First-principles data

* TbCu₄Ag (F4̄3m, cubic), (100) facet, half a plane of Ag termination above 2 Cu: r²SCAN work function Φ 4.27 eV
* IGZO (P2/m, monoclinic), O vacancy paired with an O vacancy, an ordered alloy: r²SCAN (remark: v_O–v_O(+4) may not be converged) (4+/2+) transition level above the valence band 0.82 eV
* PoO2 (Fm-3m), interstitial H, in the growth that favours it most: r²SCAN with HSE06 band edges E_form (E_F at midgap) 0.26 eV
* germanium, Auᵢ diffusion, +1 charge state: RPA+ on HSE06's orbitals (remark: The program warned of gap_may_close) three-dimensional diffusion barrier 0.18 eV
* Mg8Rh4B (Fd-3m), neutral B vacancy, B-rich: r²SCAN unrelaxed formation energy E_f 1.40 eV, change in total magnetic moment 0.0 μB
* Zn₃BeTe₄ (P4̄3m, cubic), Te antisite on the Zn site: HSE06 (remark: further charges may be stable) (2+/+) double donor level above the valence band 0.23 eV, (2+/+) double donor level below the conduction band 2.55 eV, (+/0) donor level above the valence band 0.51 eV, (+/0) donor level below the conduction band 2.27 eV, (0/2-) transition level above the valence band 1.52 eV, (0/2-) transition level below the conduction band 1.25 eV
* Zr₂Cr₄Si₅ (Ibam, orthorhombic), (010) facet, Si termination above Cr: r²SCAN half the trace of the surface stress tensor (tensile positive) 1.1 N/m
* α-Al2O3 (R-3c), interstitial Cu: r²SCAN metastable (+/0) donor level above the valence band 6.81 eV
* ordered Sr₀.₅Ca₀.₅TiO₃ (Pmc2₁, orthorhombic), (100) facet, O termination above Ti, from the bulk band edges: r²SCAN electron affinity χ 4.00 eV
* Rb₂PbO₃ (Pnma, orthorhombic), O vacancy, site 8d at 0.01 0.12 0.73: r²SCAN with HSE06 band edges (remark: further charges may be stable) ZPL (e⁻ capture at q = +2) 1.41 eV, Franck–Condon shift for electron capture at charge +2 0.73 eV, average phonon energy ⟨ħω⟩ for electron trapping at a defect of charge +2 35 meV, classical electron capture barrier for charge state +2 0.16 eV, emission peak energy for radiative electron capture in charge state +2 0.69 eV, luminescence band width at room temperature for capture of an electron by the defect with charge +2 0.49 eV
* BaPdGe₃ (I4mm, tetragonal), (101) facet, half a plane of Ba termination above Ge and Ge: r²SCAN work function Φ 2.53 eV
* tetragonal scheelite BiVO4 (I41/a), F on O's site: r²SCAN with HSE06 band edges E_ZPL (hole capture, initial charge 0) 2.20 eV, reorganization energy for hole capture by the q = 0 defect 0.84 eV, average phonon energy for hole capture in charge state 0 72 meV, classical energy barrier for hole capture by multiphonon emission at charge 0 0.54 eV, emission peak energy for radiative hole capture in charge state 0 1.35 eV, free-to-bound emission linewidth at room temperature (hole capture in charge state 0) 0.62 eV